First-principles data

r²SCAN+rVV10 run on CdC10N2H8Br2 (space group Cmmm) finished: EFG Vzz (Br) = -13.8 ×10²¹ V/m², EFG asymmetry (Br) = 0.20, Br quadrupolar coupling magnitude = 103 MHz, highest-frequency Br NQR line = 51.7 MHz
r²SCAN with spin–orbit coupling run on MgMnPt4Ga2 (space group C2/m) finished: magnetocrystalline anisotropy K = 1.02 MJ/m³, MAE = 0.76 meV per magnetic atom, magnetocrystalline anisotropy field μ₀H_A = 6.0 T, dimensionless magnetic hardness (κ) = 2.67, theoretical limit of the magnetic energy product (BH)_max = 36 kJ/m³, magnetization due to electron spin = 0.42 T